Simulation summary

| crystal | symmetry | case | functional | remark | result |
|---|---|---|---|---|---|
| V5MnSi2 (vanadium manganese silicide) | P-4m2, No. 115 | neutral vanadium on the Mn site, 32-atom cell | LDA | - | N(E) within ~0.4 eV of E_F 1.024 states/eV per atom |
| MgZn4S3Te2 | R3m, No. 160 | - | PET-OMAD-S (machine-learned potential) | - | polycrystalline shear modulus in the Voigt-Reuss-Hill approximation 20.37 GPa; modulus of elasticity (Hill average) 54.51 GPa; C11 87.67 GPa; C12 40.75 GPa; C13 33.70 GPa; C33 115.4 GPa |
| HfZrSbAs | P-6m2 | neutral Sb-on-Zr antisite, 32-atom cell | HSE06 | - | N(E) within ~0.4 eV of E_F 0.271 states/eV per atom |
| SrCaLaFe3O9 | P3m1 | - | PBEsol+DMFT | - | largest long-lived d-shell local moment in the paramagnetic state 3.966 μB; largest instantaneous d-electron local moment 4.095 μB |
| RhPdO2 | R-3m | (10-10) surface, 3.5 Å film | MS-PBEl | - | vacuum work function 5.1 eV |
| IrPdSi2 | Pmc21 | (010) surface, 18.2 Å film | r²SCAN+SOC | - | surface energy 2.0 J/m2 |
| CsKAs2F8 | C2, No. 5 | - | r²SCAN | - | atomic volume 19 Å3/atom |
| Sc5Ni2Sn intermetallic | Fmmm, No. 69 | Pd at the Ni position, 1 in 8 | r²SCAN | - | a 10.10 Å; b-axis length 10.34 Å; lattice parameter c 12.38 Å; ⟨d_NN⟩ (dopant site, 9-fold coordination) 2.801 Å; volume change per atom 0.782 % |
| Zr4AsN2S | P-6m2, No. 187 | neutral Zr vacancy (site 1 of 2), 32-atom cell, from the pure elements | PBEsol | - | defect formation enthalpy ΔH_f 2.5 eV |
| Ba2Nb5O9 | P4/mmm | Hf substituting for Nb (4-fold site), 10% Hf | AM05 | - | N(E) within ~0.4 eV of E_F 0.243 states/eV per atom |
| BaBi2F12 (barium bismuth fluoride) | P-1, No. 2 | - | rVV10 | - | atomic volume 15 Å3/atom |
| SrTcO3 (strontium technetium oxide) | - | (110)-oriented film, about 10 Å thick (on the ordered crystal's own axes), with Se for the outermost O | HSEsol | - | EA 4.0 eV |
| RbLi2AcBiSb | C2/m, No. 12 | - | PBEsol | - | harmonic average of the effective mass of holes over crystal directions 0.228 m_0; polycrystalline shear modulus in the Voigt-Reuss-Hill approximation 18.61 GPa; modulus of elasticity (Hill average) 44.27 GPa; highest zone-center phonon frequency of the computed cell 346.1 1/cm; mixing energy relative to RbLi2AcBi2 and RbLi2AcSb2 in the P-3m1 structure 0.818 meV/atom; Poisson's ratio from the Hill-averaged bulk and shear moduli 0.190 |
| Ga4TeSe3 | Pmn21 | Al substituting for Ga (site 3 of 4), 1 in 16 | r²SCAN+D3(BJ) | doubtful | b-axis length 16.54 Å |
| KSr2RuO5 | Immm | (010) surface, 6.1 Å film | HSE06 | not the ground state | theoretical band gap 2.1 eV |
| Au4Cu2Zn3 intermetallic | - | (001)-oriented film, about 12 Å thick (on the ordered crystal's own axes), with Ag for the outermost Au | HISS | - | vacuum work function 4.1 eV |
| RuNi3Si4 (ruthenium nickel silicide) | R3, No. 146 | - | vdW-DF-cx | - | N(E) within ~0.4 eV of E_F 0.304 states/eV per atom |
| Ta2Co3Au2 intermetallic | R-3m, No. 166 | - | PBEsol | - | theoretical band gap 0.0 eV |
| Ca2MgSbBi | Cmc21 | neutral Mg vacancy, 30-atom cell, from the pure elements | r²SCAN | - | defect formation enthalpy ΔH_f 2.2 eV |
| MgCdZn2Te4 (magnesium cadmium zinc telluride) | P3m1, No. 156 | (11-20) slab, 8.8 Å film | HISS | - | theoretical band gap 3.2 eV |
| Zr6AuSn intermetallic | Pm-3, No. 200 | neutral Zr vacancy, 32-atom cell | PBEsol | - | N(E) within ~0.4 eV of E_F 0.966 states/eV per atom |
| Cs2UBr6 (cesium uranium bromide) | Fm-3m, No. 225 | - | PBEsol | - | theoretical largest eigenvalue gap in the neighborhood of the Fermi level 2.170 eV; theoretical energy gap between occupied and unoccupied states 0.000 eV |
| Rh4Co4Hg4AlGa3 | P-43m | - | MACE-MPA-0 (machine-learned potential) | - | transverse sound velocity v_t of the polycrystalline aggregate 1.570 km s⁻¹; elastic-constant Debye temperature T_D 214.8 K |
| Fr2RbSb (francium rubidium antimonide) | P63/mmc, No. 194 | (0001) slab, 12.0 Å film | mBEEF | - | EA 1.7 eV |
| CdZn5S5Se | Cm, No. 8 | neutral S vacancy (site 4 of 5), 36-atom cell, from the pure elements | r²SCAN | - | defect formation enthalpy ΔH_f 4.1 eV |
| Ni2As | Fm-3m | (111) surface, 6.2 Å film | r²SCAN | - | theoretical band gap 0.0 eV |
| AgBiOSe | P4/nmm | - | r²SCAN | - | atomic volume 19 Å3/atom |
| Co2PtPd intermetallic | P4/mmm, No. 123 | (110) slab, 3.7 Å film | PBEsol | - | total magnetic moment per atom 1.2 μ_B/atom |
| YScIrZn intermetallic | F-43m, No. 216 | (110) slab, 9.5 Å film | HSE06 | doubtful: it includes the strain energy of another functional's geometry | surface energy 1.2 J/m2 |
| ScAu4Zn2Al intermetallic | R-3m, No. 166 | neutral Al on the Sc site, 32-atom cell | SOGGA | - | N(E) within ~0.4 eV of E_F 0.342 states/eV per atom |
| YZrN2 (yttrium zirconium nitride) | R-3m, No. 166 | (11-20) slab, 13.2 Å film | r²SCAN+SOC | doubtful: it includes the strain energy of another functional's geometry | surface energy 2.6 J/m2 |
| SiC | Amm2, No. 38 | neutral Si on the C site (next to 1 C), 48-atom cell, C-rich | r²SCAN | doubtful: the cell isn't fully relaxed | defect formation enthalpy ΔH_f 0.9 eV |